First-principles data

Task: estimate the HSE result for a silver atom occupying a cadmium lattice site (site 4 of 4) in Cd4Zn2Se3Te3 (P3m1, #156) (1/12 substitution).
Answer: theoretical largest energy gap near the Fermi level 1.229 eV and theoretical HOMO-LUMO gap 0.000 eV

Task: estimate the r²SCAN result for Bi substituting for Ge (site 1 of 2) in GeS2 (Fdd2) (1 in 12).
Answer: energy of substitution 1.48 eV

Task: estimate the HSE result for a (001) slab of FeNi2 (Cmcm, #63) (8.7 Å thick) (remark: doubtful: it includes the strain energy of another functional's geometry).
Answer: surface energy γ 2.13 J m-2

Q: What does r²SCAN give for HfTa2Mn3 (P4/mmm, #123)?
A: The near-Fermi-level density of states (DOS, window half-width ≈ 0.2 eV) is 0.539 states/eV per atom, the degree of spin polarisation around EF is -47.98 % and the largest on-site spin moment is 0.280 μB.

Q: What does GGA-PBEsol give for a (0001) slab of Ta2W (P-3m1, #164) (8.5 Å thick)?
A: The work function is 3.90 eV.

As measured, undoped CuInS2 (chalcopyrite, I-42d) has a band gap of 1.5 eV.
Q: What does HSE give for an arsenic atom occupying an indium lattice site in roquesite (copper indium sulfide) (1/8 substitution)?
A: The theoretical largest energy gap near the Fermi level is 1.146 eV and the theoretical HOMO-LUMO gap is 1.146 eV.

Q: What does GGA-PBEsol give for the (0001) surface of MnCo3 (R-3m) (15.8 Å film) (remark: doubtful: the cells may be in different spin or electronic states, so their differences needn't come from the stated change)?
A: The surface energy γ is 3.01 J m-2.

Task: estimate the sX-LDA result for a (001) slab of zirconium tetrafluoride (P2_1/c, #14) (3.8 Å thick).
Answer: electron affinity (EA) 5.56 eV

Task: estimate the HSE12s result for a (001) slab of nickel diantimonide (Pa-3, #205) (12.4 Å thick) (remark: doubtful: it includes the strain energy of another functional's geometry).
Answer: surface energy γ 0.60 J m-2

Q: What does GW (G0W0@r2SCAN) give for a neutral germanium vacancy (site 2 of 2) in ZrGe5N8 (I-4, #82) (periodic cell with 28 atoms) (remark: doubtful: the cell, or its vacuum, may be too small for this result)?
A: The theoretical largest energy gap near the Fermi level is 1.571 eV and the theoretical HOMO-LUMO gap is 1.571 eV.

Q: What does GGA-PBEsol give for a (110) slab of zircon-type holmium arsenate (7.5 Å thick)?
A: The IP is 6.45 eV.

Q: What does GGA-PBEsol give for Ag3In2GaSe6 (C2, #5)?
A: The theoretical HOMO-LUMO gap is 0.000 eV.